Relaxed structures from a DFT study of these cases:
- bis(ethylcyclopentadienyl)ruthenium adsorbed on a full inhibitor layer of aniline (bound by aniline → C6H6N* + ½ H2; 4.3 per nm²) on bare NiAl(110)
- the reaction Ru(EtCp)2 → C14H17Ru* + H* (by C-H scission; Ru(EtCp)2 = bis(ethylcyclopentadienyl)ruthenium) at a full inhibitor layer of aniline (bound by aniline → C6H6N* + ½ H2; 4.3 per nm²) on bare NiAl(110)
- the reaction [C6H6N]* + Ru(EtCp)2 → EtCp* + [C6H6N]Ru(EtCp) (Ru(EtCp)2 = bis(ethylcyclopentadienyl)ruthenium) at a full inhibitor layer of aniline (bound by aniline → C6H6N* + ½ H2; 4.3 per nm²) on bare NiAl(110)
- bis(ethylcyclopentadienyl)ruthenium adsorbed on a full inhibitor layer of aniline (bound by aniline → C6H6N* + ½ H2; 4.3 per nm²), less one molecule per cell, on bare NiAl(110)
- the reaction Ru(EtCp)2 → C14H17Ru* + H* (by C-H scission; Ru(EtCp)2 = bis(ethylcyclopentadienyl)ruthenium) at a full inhibitor layer of aniline (bound by aniline → C6H6N* + ½ H2; 4.3 per nm²), less one molecule per cell, on bare NiAl(110)
- the reaction [C6H6N]* + Ru(EtCp)2 → EtCp* + [C6H6N]Ru(EtCp) (Ru(EtCp)2 = bis(ethylcyclopentadienyl)ruthenium) at a full inhibitor layer of aniline (bound by aniline → C6H6N* + ½ H2; 4.3 per nm²), less one molecule per cell, on bare NiAl(110)

They can include metastable forms and reference structures, such as a clean host or a free molecule. Learned potentials proposed many of the starting structures, and made any amorphous part.

A slab (Al32C38H42N4Ni32Ru), relaxed in r2SCAN+rVV10 with the first 32 atoms held:
149
Lattice="11.4299 0 0 -5.7149 8.0822 0 0 0 30" pbc="T T F"
Al 1.429 0 6
Al 4.286 0 6
Al 7.144 0 6
Al 10.001 0 6
Ni 0 2.021 6
Ni 2.857 2.021 6
Ni 5.715 2.021 6
Ni 8.572 2.021 6
Al -1.429 4.041 6
Al 1.429 4.041 6
Al 4.286 4.041 6
Al 7.144 4.041 6
Ni -2.857 6.062 6
Ni 0 6.062 6
Ni 2.857 6.062 6
Ni 5.715 6.062 6
Ni 0 0 8.021
Ni 2.857 0 8.021
Ni 5.715 0 8.021
Ni 8.572 0 8.021
Al -1.429 2.021 8.021
Al 1.429 2.021 8.021
Al 4.286 2.021 8.021
Al 7.144 2.021 8.021
Ni -2.857 4.041 8.021
Ni 0 4.041 8.021
Ni 2.858 4.041 8.021
Ni 5.715 4.041 8.021
Al -4.286 6.062 8.021
Al -1.429 6.062 8.021
Al 1.429 6.062 8.021
Al 4.286 6.062 8.021
Al 7.126 0.005 9.997
Ni 2.9 2.001 10.029
Ni 5.678 2.047 10.006
Al 1.46 4.005 10.017
Al 4.257 4.049 10.034
Al 7.199 4.022 10.022
Ni 0.029 6.039 10.044
Al -4.308 8.069 10.033
Al -1.398 8.057 9.961
Ni -0.058 1.993 10.065
Ni 8.593 2.001 10.072
Al -1.454 4.03 10.052
Ni 2.774 6.035 10.077
Ni 5.753 6.045 10.052
Ni -2.87 6.064 10.062
Al 4.291 8.044 10.052
Ni 2.974 0.035 11.816
Ni 0.065 4.066 11.843
Ni 5.785 4.069 11.836
Ni 2.772 8.047 11.891
Ni -0.017 8.057 11.9
Al 1.414 2.007 11.988
Al 7.065 1.984 12.044
Ni 2.871 4.048 12.049
Al 4.25 6.071 12.011
Ni 0.018 0.004 12.055
Ni 8.574 3.992 12.088
Al -1.429 6.06 12.072
Al 9.982 1.92 12.239
Al 4.305 1.977 12.245
Al -4.236 6.006 12.23
Al 1.388 6.077 12.552
N -4.83 7.18 13.643
N 3.726 3.176 13.689
N -1.945 2.969 13.777
H -1.236 3.674 13.972
H 4.539 3.734 13.951
H -4.096 7.806 13.978
H 1.099 2.829 14.301
H 7.77 0.905 14.382
N 1.452 5.847 14.408
H -0.762 7.344 14.41
H 4.257 8.022 14.626
H 2.268 5.317 14.702
C 5.898 6.661 14.784
C 3.158 2.696 14.906
C 8.864 2.666 15.013
C 1.787 2.509 15.082
C 7.991 1.587 15.2
H 7.425 5.209 15.214
C 4.676 7.194 15.183
C -0.577 6.811 15.338
C 6.463 5.612 15.513
C 0.59 6.029 15.462
H 5.085 2.527 15.835
C 4.015 2.414 15.974
H -1.591 4.313 15.996
C -2.268 3.473 16.119
C 1.283 2.045 16.295
C 4.011 6.669 16.287
H -2.353 7.558 16.262
C 7.43 1.339 16.45
H 0.212 1.923 16.416
C -1.458 6.961 16.399
H 6.76 0.493 16.565
C 5.795 5.093 16.613
H 3.061 7.093 16.592
C 0.842 5.443 16.723
H 1.725 4.825 16.845
C 4.561 5.611 16.992
C 3.508 1.997 17.193
H 6.239 4.275 17.166
C 2.138 1.808 17.364
C 8.606 3.216 17.361
C 7.73 2.149 17.539
C -1.194 6.379 17.635
H 4.045 5.197 17.848
C -0.029 5.627 17.785
H 10.039 0.783 17.906
H 4.194 1.79 18.009
H -2.569 3.869 18.189
H 1.739 1.482 18.316
H 7.307 1.938 18.514
H -1.884 6.502 18.461
H 6.135 7 18.619
H 0.195 5.158 18.738
C 10.569 0.738 18.845
C 5.805 7.827 19.231
H 2.657 5.485 19.441
H 4.186 3.652 19.802
C -0.989 1.663 19.925
H -1.632 2.529 19.946
H 5.546 4.777 19.867
H 1.269 7.735 19.857
H 3.236 0.06 19.978
C 2.719 6.099 20.326
C 4.984 4.037 20.442
C 1.973 7.295 20.549
C 0.552 0.043 20.552
Ru 4.107 7.767 20.602
H 5.647 3.202 20.677
C 3.001 0.029 21.044
C -0.122 1.235 20.976
H -4.017 6.383 20.956
C -4.064 7.426 21.284
H 2.979 1.061 21.404
C 3.534 5.844 21.477
H -1.903 7.589 21.555
C 4.421 4.661 21.713
C 2.317 7.791 21.843
H 0.011 1.725 21.93
H 7.636 0.597 22.31
H 3.853 3.901 22.265
H 5.24 4.966 22.372
C 3.276 6.896 22.413
H -4.284 7.411 22.355
H 3.73 6.99 23.388

A slab (Al32C38H42N4Ni32Ru), relaxed in r2SCAN+rVV10 with the first 32 atoms held:
149
Lattice="11.4299 0 0 -5.7149 8.0822 0 0 0 30" pbc="T T F"
Al 1.429 0 6
Al 4.286 0 6
Al 7.144 0 6
Al 10.001 0 6
Ni 0 2.021 6
Ni 2.857 2.021 6
Ni 5.715 2.021 6
Ni 8.572 2.021 6
Al -1.429 4.041 6
Al 1.429 4.041 6
Al 4.286 4.041 6
Al 7.144 4.041 6
Ni -2.857 6.062 6
Ni 0 6.062 6
Ni 2.857 6.062 6
Ni 5.715 6.062 6
Ni 0 0 8.021
Ni 2.857 0 8.021
Ni 5.715 0 8.021
Ni 8.572 0 8.021
Al -1.429 2.021 8.021
Al 1.429 2.021 8.021
Al 4.286 2.021 8.021
Al 7.144 2.021 8.021
Ni -2.857 4.041 8.021
Ni 0 4.041 8.021
Ni 2.858 4.041 8.021
Ni 5.715 4.041 8.021
Al -4.286 6.062 8.021
Al -1.429 6.062 8.021
Al 1.429 6.062 8.021
Al 4.286 6.062 8.021
Al 7.126 0.002 9.997
Ni 2.901 1.998 10.03
Ni 5.678 2.044 10.005
Al 1.459 4.001 10.019
Al 4.257 4.047 10.034
Al 7.2 4.02 10.023
Ni 0.028 6.035 10.045
Al -4.308 8.066 10.034
Al -1.397 8.055 9.96
Ni -0.059 1.988 10.063
Ni 8.594 1.997 10.073
Al -1.455 4.026 10.052
Ni 2.77 6.03 10.082
Ni 5.754 6.041 10.051
Ni -2.867 6.063 10.057
Al 4.29 8.039 10.053
Ni 2.977 0.03 11.815
Ni 0.058 4.056 11.843
Ni 5.785 4.065 11.836
Ni 2.773 8.042 11.892
Ni -0.018 8.053 11.898
Al 1.413 2.001 11.988
Al 7.065 1.98 12.042
Ni 2.874 4.04 12.048
Al 4.25 6.065 12.012
Ni 8.573 3.983 12.088
Al -1.429 6.052 12.072
Ni -5.7 8.078 12.054
Al 9.984 1.917 12.244
Al 4.307 1.973 12.243
Al -4.231 6.003 12.22
Al 1.385 6.07 12.544
N -4.822 7.17 13.637
N 3.718 3.163 13.691
N -1.95 2.952 13.789
H -1.249 3.663 13.991
H 4.529 3.72 13.965
H -4.097 7.802 13.977
H 1.088 2.846 14.294
H 7.757 0.886 14.355
N 1.452 5.829 14.401
H -0.789 7.286 14.423
H 4.275 8.001 14.648
H 2.277 5.311 14.688
C 5.912 6.631 14.771
C 3.142 2.665 14.897
C 8.864 2.626 15.021
C 1.768 2.495 15.068
C 7.984 1.549 15.186
H 7.434 5.162 15.159
C 4.693 7.158 15.186
C -0.59 6.752 15.347
C 6.475 5.561 15.473
C 0.592 5.989 15.459
H 5.066 2.442 15.822
C 3.995 2.345 15.959
H -1.573 4.238 16.04
C -2.257 3.403 16.146
C 1.256 2.012 16.271
C 4.029 6.609 16.278
H -2.372 7.462 16.287
C 7.424 1.276 16.432
H 0.183 1.903 16.389
C -1.465 6.882 16.415
H 6.745 0.435 16.529
C 5.809 5.018 16.561
H 3.081 7.028 16.594
C 0.861 5.4 16.716
H 1.754 4.795 16.829
C 4.579 5.533 16.956
H 6.251 4.186 17.095
C 3.479 1.911 17.169
C 2.106 1.741 17.335
C 8.62 3.12 17.384
C 7.736 2.056 17.539
C -1.182 6.3 17.648
H 4.063 5.101 17.803
C -0.004 5.566 17.786
H 9.991 0.63 17.971
H 4.162 1.674 17.979
H -2.545 3.748 18.228
H 1.701 1.401 18.28
H 7.31 1.825 18.509
H -1.869 6.407 18.479
H 6.202 6.92 18.569
H 0.235 5.095 18.734
C 10.558 0.588 18.888
C 5.856 7.715 19.213
H 2.822 5.231 19.454
H 4.517 3.501 19.649
H 5.825 4.681 19.765
H 3.294 0.089 19.88
C -1.011 1.473 20.001
H 1.365 7.411 20.014
H 9.724 2.296 20.075
C 5.304 3.886 20.304
C 2.897 5.815 20.359
H 6.006 3.07 20.487
C -5.082 7.999 20.528
Ru 4.219 7.531 20.636
C 2.111 6.97 20.661
H -3.835 6.305 20.839
C 3.093 0.013 20.951
C -0.088 1.059 21.012
C -3.927 7.333 21.204
H 3.026 1.03 21.345
H -1.77 7.6 21.421
C 3.778 5.557 21.461
C 4.729 4.41 21.614
H 0.044 1.52 21.981
C 2.497 7.436 21.956
H 4.21 3.592 22.131
H 5.542 4.719 22.279
H -4.113 7.269 22.281
C 3.52 6.565 22.447
H 7.811 0.216 22.469
H 4.028 6.651 23.397

A slab (Al32C32H36N3Ni32Ru), relaxed in r2SCAN+rVV10 with the first 32 atoms held:
136
Lattice="11.4299 0 0 -5.7149 8.0822 0 0 0 30" pbc="T T F"
Al 1.429 0 6
Al 4.286 0 6
Al 7.144 0 6
Al 10.001 0 6
Ni 0 2.021 6
Ni 2.857 2.021 6
Ni 5.715 2.021 6
Ni 8.572 2.021 6
Al -1.429 4.041 6
Al 1.429 4.041 6
Al 4.286 4.041 6
Al 7.144 4.041 6
Ni -2.857 6.062 6
Ni 0 6.062 6
Ni 2.857 6.062 6
Ni 5.715 6.062 6
Ni 0 0 8.021
Ni 2.857 0 8.021
Ni 5.715 0 8.021
Ni 8.572 0 8.021
Al -1.429 2.021 8.021
Al 1.429 2.021 8.021
Al 4.286 2.021 8.021
Al 7.144 2.021 8.021
Ni -2.857 4.041 8.021
Ni 0 4.041 8.021
Ni 2.858 4.041 8.021
Ni 5.715 4.041 8.021
Al -4.286 6.062 8.021
Al -1.429 6.062 8.021
Al 1.429 6.062 8.021
Al 4.286 6.062 8.021
Al 7.139 0.021 10.004
Ni 2.873 2.013 9.975
Ni 5.684 2.015 9.981
Al 1.427 4.032 10.003
Al 4.307 4.052 9.963
Ni 2.819 6.064 10.014
Al -1.427 8.068 9.969
Al 1.41 0.002 10.05
Ni -0.033 2.034 10.143
Ni 8.603 2.024 10.089
Al -1.419 4.042 10.094
Al 7.161 4.025 10.058
Ni -2.898 6.042 10.06
Ni 0.031 6.061 10.06
Ni 5.74 6.067 10.092
Al 4.312 8.081 10.059
Ni 2.962 4.015 11.82
Ni 2.951 0.039 11.859
Ni 5.68 0.005 11.893
Ni 8.529 0.038 11.905
Ni 5.664 4.065 11.904
Ni 0.158 4.078 11.985
Al -1.468 6.105 12.032
Al 4.204 6.081 12.044
Ni 0.023 0.016 12.078
Al 1.501 2.013 12.06
Al 7.042 2.014 12.051
Ni 8.558 4.059 12.064
Al 4.289 2.028 12.157
Al 9.995 1.977 12.293
Al 7.153 6.032 12.273
Al 1.444 6.173 12.255
N -2.086 3.095 13.727
N 0.994 4.984 13.701
N -4.923 7.084 13.767
H 1.755 4.326 13.871
H -1.391 3.761 14.054
H -4.26 7.77 14.116
H 5.4 4.702 14.29
H 8.154 0.793 14.517
H -0.244 7.214 14.56
C 8.412 2.913 14.786
C 5.532 6.801 14.753
C 0.314 5.168 14.926
C 4.972 5.523 14.858
C 7.84 1.672 15.071
H -2.933 4.982 15.343
C -0.303 6.38 15.253
H -0.233 0.723 15.535
H 0.766 3.179 15.614
C 8.057 4.017 15.57
C 5.062 7.806 15.609
C 3.91 5.282 15.724
H 3.479 4.287 15.763
C 0.279 4.12 15.858
C 6.91 1.552 16.101
H 6.484 0.578 16.316
H 3.779 1.634 16.457
C 3.426 6.29 16.544
C -0.943 6.528 16.478
C 4.033 7.546 16.5
C 7.151 3.884 16.608
H -1.396 7.478 16.738
C 6.555 2.651 16.871
H 9.382 0.264 17.133
C -0.367 4.275 17.074
H 6.886 4.754 17.2
H 2.589 6.104 17.209
C 3.079 1.73 17.275
H -3.727 7.854 17.263
C -0.986 5.48 17.39
C 2.129 0.749 17.701
H 5.825 2.545 17.665
H -0.39 3.446 17.771
H 3.5 3.79 18.045
C 2.93 2.877 18.114
H -1.509 5.602 18.328
H 5.973 6.785 18.526
C 1.387 1.282 18.804
H 0.238 7.697 18.927
H 10.737 0.948 19.037
C 1.89 2.602 19.052
Ru 3.499 1.185 19.359
C 0.243 0.633 19.518
C 6.018 7.193 19.538
C 5.354 0.062 19.706
H 1.529 3.275 19.816
H 6.229 2.108 19.904
H -4.485 6.853 20.005
H 5.175 6.779 20.093
C 5.497 1.384 20.226
H -1.78 6.502 20.272
C -1.432 7.513 20.41
H 0.204 1.022 20.54
H 4.053 4.255 20.532
H 5.72 4.134 21.088
C 4.513 1.585 21.247
C 3.767 0.366 21.355
C 4.679 4.111 21.414
H 2.954 0.19 22.045
C 4.338 2.797 22.107
H 4.526 4.955 22.088
H 3.305 2.823 22.466
H 4.967 2.685 22.999

A slab (Al32C32H36N3Ni32Ru), relaxed in r2SCAN+rVV10 with the first 32 atoms held:
136
Lattice="11.4299 0 0 -5.7149 8.0822 0 0 0 30" pbc="T T F"
Al 1.429 0 6
Al 4.286 0 6
Al 7.144 0 6
Al 10.001 0 6
Ni 0 2.021 6
Ni 2.857 2.021 6
Ni 5.715 2.021 6
Ni 8.572 2.021 6
Al -1.429 4.041 6
Al 1.429 4.041 6
Al 4.286 4.041 6
Al 7.144 4.041 6
Ni -2.857 6.062 6
Ni 0 6.062 6
Ni 2.857 6.062 6
Ni 5.715 6.062 6
Ni 0 0 8.021
Ni 2.857 0 8.021
Ni 5.715 0 8.021
Ni 8.572 0 8.021
Al -1.429 2.021 8.021
Al 1.429 2.021 8.021
Al 4.286 2.021 8.021
Al 7.144 2.021 8.021
Ni -2.857 4.041 8.021
Ni 0 4.041 8.021
Ni 2.858 4.041 8.021
Ni 5.715 4.041 8.021
Al -4.286 6.062 8.021
Al -1.429 6.062 8.021
Al 1.429 6.062 8.021
Al 4.286 6.062 8.021
Al 1.41 0.003 10.049
Al 7.139 0.02 10.004
Ni 2.874 2.013 9.975
Ni 5.685 2.016 9.981
Al 1.427 4.032 10.004
Al 4.307 4.052 9.963
Ni 2.819 6.063 10.014
Al -1.426 8.068 9.969
Ni -0.035 2.033 10.144
Ni 8.603 2.024 10.088
Al -1.419 4.042 10.092
Al 7.162 4.024 10.059
Ni -2.899 6.042 10.06
Ni 0.032 6.061 10.06
Ni 5.741 6.067 10.09
Al 4.312 8.079 10.059
Ni 2.964 4.015 11.821
Ni 2.95 0.038 11.858
Ni 5.681 0.004 11.892
Ni 8.529 0.036 11.904
Ni 5.663 4.062 11.903
Ni 0.154 4.079 11.983
Al -1.468 6.105 12.031
Al 4.207 6.079 12.044
Ni 0.026 0.016 12.075
Al 1.501 2.014 12.059
Al 7.043 2.013 12.05
Ni -2.868 4.057 12.063
Al 4.289 2.026 12.158
Al 9.994 1.973 12.293
Al 7.151 6.027 12.274
Al 1.447 6.17 12.252
N -2.079 3.096 13.728
N 0.993 4.987 13.702
N -4.919 7.088 13.764
H 1.749 4.324 13.873
H -1.377 3.758 14.049
H -4.25 7.772 14.107
H 5.39 4.718 14.32
H 8.11 0.818 14.516
H -0.234 7.229 14.546
C 8.418 2.931 14.787
C 5.534 6.822 14.755
C 0.32 5.185 14.928
C 4.969 5.549 14.878
C 7.817 1.704 15.07
C -0.292 6.401 15.247
H -2.875 4.997 15.349
H -0.22 0.757 15.505
H 0.772 3.202 15.635
C 8.09 4.042 15.574
C 5.07 7.842 15.595
C 3.906 5.327 15.749
H 3.47 4.335 15.805
C 0.287 4.146 15.871
C 6.882 1.606 16.099
H 6.432 0.643 16.311
H 3.786 1.71 16.478
C -0.929 6.562 16.472
C 4.039 7.603 16.49
C 7.181 3.931 16.61
C 3.428 6.35 16.554
H -1.38 7.515 16.723
C 6.554 2.713 16.87
H 9.393 0.332 17.11
C -0.354 4.315 17.088
H 6.939 4.806 17.205
H 2.589 6.178 17.221
C 3.084 1.785 17.298
H -3.694 7.893 17.256
C -0.969 5.524 17.394
C 2.147 0.785 17.708
H 5.82 2.624 17.663
H -0.374 3.493 17.795
H 3.477 3.841 18.102
C 2.919 2.918 18.156
H -1.49 5.656 18.333
H 5.995 6.795 18.473
C 1.398 1.289 18.821
H 0.234 7.724 18.902
H 10.752 0.932 19.054
C 1.883 2.612 19.091
Ru 3.512 1.216 19.368
C 0.262 0.611 19.522
C 6.048 7.172 19.496
C 5.364 0.091 19.692
H 6.25 2.134 19.874
H 1.518 3.265 19.871
H -4.447 6.825 19.943
H 5.215 6.735 20.048
C 5.519 1.413 20.208
H -1.775 6.538 20.275
C -1.417 7.547 20.41
H 4.034 4.286 20.549
H 0.225 0.969 20.555
H 5.726 4.173 21.025
C 4.55 1.619 21.243
C 3.799 0.404 21.362
C 4.702 4.147 21.401
H 2.99 0.235 22.058
C 4.398 2.832 22.108
H 4.579 4.991 22.081
H 3.38 2.85 22.506
H 5.063 2.725 22.974

A slab (Al32C32H36N3Ni32Ru), relaxed in r2SCAN+rVV10 with the first 32 atoms held:
136
Lattice="11.4299 0 0 -5.7149 8.0822 0 0 0 30" pbc="T T F"
Al 1.429 0 6
Al 4.286 0 6
Al 7.144 0 6
Al 10.001 0 6
Ni 0 2.021 6
Ni 2.857 2.021 6
Ni 5.715 2.021 6
Ni 8.572 2.021 6
Al -1.429 4.041 6
Al 1.429 4.041 6
Al 4.286 4.041 6
Al 7.144 4.041 6
Ni -2.857 6.062 6
Ni 0 6.062 6
Ni 2.857 6.062 6
Ni 5.715 6.062 6
Ni 0 0 8.021
Ni 2.857 0 8.021
Ni 5.715 0 8.021
Ni 8.572 0 8.021
Al -1.429 2.021 8.021
Al 1.429 2.021 8.021
Al 4.286 2.021 8.021
Al 7.144 2.021 8.021
Ni -2.857 4.041 8.021
Ni 0 4.041 8.021
Ni 2.858 4.041 8.021
Ni 5.715 4.041 8.021
Al -4.286 6.062 8.021
Al -1.429 6.062 8.021
Al 1.429 6.062 8.021
Al 4.286 6.062 8.021
Al 7.14 0.019 10.005
Al 10.012 0 10.003
Ni 2.837 1.998 10.041
Ni 5.685 2.023 9.968
Al -1.432 4.036 10.047
Al 1.445 4.024 9.977
Al 4.289 4.033 9.98
Ni -2.875 6.051 10.047
Ni 0.041 6.057 10.038
Ni 2.813 6.08 10.021
Al -1.403 8.071 9.957
Ni 8.601 2.025 10.056
Al 7.15 4.033 10.051
Ni 5.708 6.059 10.098
Al -4.317 8.077 10.122
Ni 0.021 2.01 10.213
Ni 3.041 0.032 11.85
Ni 2.884 4.006 11.844
Ni 0.125 4.11 11.834
Ni 5.719 0.003 11.897
Ni 5.664 4.045 11.915
Ni 2.839 8.079 11.915
Al 7.066 1.999 12.019
Ni 8.551 4.062 12.036
Al 4.172 5.973 12.048
Al -1.413 6.094 12.035
Al 4.316 2.036 12.133
Ni 5.52 7.975 12.076
Al 9.965 2.032 12.183
Al -4.227 6.071 12.17
Al 1.486 1.998 12.363
Al 1.42 6.126 12.428
H 9.841 0.261 12.924
N -1.936 3.16 13.673
N 6.466 6.917 13.69
H -1.216 3.862 13.834
N 1.262 5.515 14.192
H -4.442 7.656 14.15
H 6.716 4.355 14.34
C 1.064 1.997 14.375
H 1.865 4.715 14.368
H 8.215 0.912 14.525
H 0.169 1.37 14.456
H -0.133 7.763 14.537
H 0.703 2.999 14.627
C 5.669 6.206 14.639
C 5.89 4.842 14.848
C 8.908 2.914 14.943
H 2.756 0.771 15.054
H 4.486 7.904 15.222
C 8.3 1.698 15.268
C 2.074 1.54 15.442
C 0.628 5.917 15.35
C 4.654 6.843 15.355
C -0.094 7.123 15.413
H 2.723 2.383 15.705
C 5.098 4.122 15.732
H -2.001 4.873 15.668
H 5.294 3.063 15.87
C -2.439 3.912 15.923
C 3.879 6.126 16.253
C 4.089 4.763 16.437
H 1.229 4.188 16.498
C 0.689 5.129 16.518
H 4.464 0.375 16.622
C 1.356 0.975 16.645
C 7.853 1.47 16.565
C -0.716 7.514 16.59
H 7.405 0.514 16.807
H 3.098 6.634 16.808
H -0.376 2.383 16.921
H 3.47 4.208 17.131
H -3.251 7.159 17.065
C 0.129 1.471 17.204
C 8.54 3.676 17.211
C -4.09 7.804 17.284
C 7.985 2.444 17.544
C 0.063 5.531 17.686
C -0.648 6.727 17.737
H 4.683 2.586 17.978
H -2.794 4.458 17.956
C -0.349 0.525 18.161
C -5.132 7.527 18.216
H 7.655 2.243 18.555
H 0.116 4.886 18.557
H -1.153 7.043 18.642
H 10.172 0.616 18.736
Ru 1.553 1.289 18.837
H 6.217 6.645 18.833
C 4.74 2.461 19.061
H 2.297 4.13 19.101
H 5.349 1.569 19.231
H 6.378 3.892 19.23
H 4.783 4.578 19.518
C 3.381 2.246 19.647
C 2.301 3.186 19.626
C 5.404 3.695 19.679
C 2.983 1.166 20.495
C 1.251 2.69 20.458
H 3.588 0.303 20.731
H 0.306 3.175 20.651
H 5.531 3.57 20.757
C 1.673 1.435 20.994
H 1.104 0.805 21.66

A slab (Al32C19H21N2Ni32), relaxed in r2SCAN+rVV10 with the first 32 atoms held:
106
Lattice="11.4299 0 0 -5.7149 8.0822 0 0 0 30" pbc="T T F"
Al 1.429 0 6
Al 4.286 0 6
Al 7.144 0 6
Al 10.001 0 6
Ni 0 2.021 6
Ni 2.857 2.021 6
Ni 5.715 2.021 6
Ni 8.572 2.021 6
Al -1.429 4.041 6
Al 1.429 4.041 6
Al 4.286 4.041 6
Al 7.144 4.041 6
Ni -2.857 6.062 6
Ni 0 6.062 6
Ni 2.857 6.062 6
Ni 5.715 6.062 6
Ni 0 0 8.021
Ni 2.857 0 8.021
Ni 5.715 0 8.021
Ni 8.572 0 8.021
Al -1.429 2.021 8.021
Al 1.429 2.021 8.021
Al 4.286 2.021 8.021
Al 7.144 2.021 8.021
Ni -2.857 4.041 8.021
Ni 0 4.041 8.021
Ni 2.858 4.041 8.021
Ni 5.715 4.041 8.021
Al -4.286 6.062 8.021
Al -1.429 6.062 8.021
Al 1.429 6.062 8.021
Al 4.286 6.062 8.021
Ni 5.699 2.021 9.949
Al 1.439 4.033 10
Al 4.277 4.04 9.996
Ni -0.009 6.05 9.982
Ni 2.829 6.077 9.958
Al -1.418 8.071 9.982
Al 1.41 8.079 9.992
Ni 2.82 2.006 10.066
Ni 8.608 2 10.074
Al -1.441 4.014 10.054
Al 7.17 4.025 10.064
Ni -2.858 6.037 10.082
Ni 5.742 6.042 10.094
Al -4.295 8.059 10.076
Al 4.315 8.067 10.059
Ni 0.021 1.997 10.18
Ni 2.977 0.015 11.877
Ni 2.875 4.025 11.896
Ni 5.66 4.047 11.905
Ni 0.072 4.061 11.858
Ni -0.007 8.064 11.905
Ni 2.782 8.062 11.882
Al 7.058 2.003 12.006
Al 4.184 6.042 12.044
Al 4.339 2.01 12.058
Ni -2.839 4.016 12.079
Al -1.383 6.067 12.112
Al 1.42 6.056 12.131
Ni 5.729 8.051 12.064
Al -4.236 6.009 12.242
Al 9.979 1.912 12.255
Al 1.442 2.019 12.384
N -2.062 2.999 13.733
N 6.415 6.986 13.7
H -1.312 3.627 14.005
H 2.767 3.273 14.131
H 7.755 0.876 14.238
H -4.448 7.688 14.182
C 1.995 2.54 14.401
H 6.288 4.439 14.532
C 5.472 6.43 14.626
H 3.29 0.743 14.85
C 8.601 2.747 14.896
C 5.506 5.069 14.948
H 10.185 0.213 14.968
C 7.767 1.633 15.017
H 0.405 4.012 14.979
C 2.423 1.336 15.115
C 0.875 3.055 15.171
C 4.491 7.237 15.211
C 4.559 4.523 15.81
H -2.101 4.502 15.901
H 4.59 3.462 16.03
C 8.676 3.637 15.975
H -3.031 6.625 15.982
C 3.562 6.691 16.085
H 6.337 0.581 16.205
C 1.568 1.117 16.173
C 6.987 1.449 16.152
C 0.602 2.186 16.193
C 3.581 5.329 16.376
H 2.812 7.336 16.528
H -0.199 2.279 16.918
C -2.924 7.131 16.945
H -1.966 7.655 16.943
H 2.837 4.898 17.035
C 7.92 3.431 17.118
C 1.638 0.013 17.178
C 7.057 2.343 17.211
H -5.023 7.542 17.188
H -2.889 6.368 17.723
H 7.992 4.134 17.939
H 6.454 2.196 18.099
H 1.724 0.459 18.177

A molecule (C13H15NRu), relaxed in r2SCAN+rVV10:
30
C13H15NRu
N 0.396 2.318 -0.229
C 0.009 1.776 -1.426
C 0.656 1.906 -2.684
C 0.251 1.136 -3.746
C -0.777 0.18 -3.613
C -1.429 0.04 -2.41
C -1.067 0.838 -1.309
H 1.166 2.975 -0.286
H 1.472 2.613 -2.787
H 0.746 1.25 -4.703
H -1.063 -0.424 -4.464
H -2.249 -0.661 -2.308
H -1.735 0.932 -0.45
Ru 0.471 0.394 0.322
C 1.67 -0.068 2.018
C 0.469 -0.868 2.053
C -0.548 -0.833 3.147
C -1.956 -1.215 2.707
C 0.465 -1.715 0.902
C 1.599 -1.385 0.109
C 2.362 -0.374 0.807
H 1.974 0.638 2.776
H -0.218 -1.511 3.944
H -0.552 0.17 3.584
H -2.657 -1.129 3.538
H -1.996 -2.243 2.346
H -2.297 -0.562 1.901
H -0.31 -2.414 0.634
H 1.851 -1.819 -0.847
H 3.297 0.053 0.475
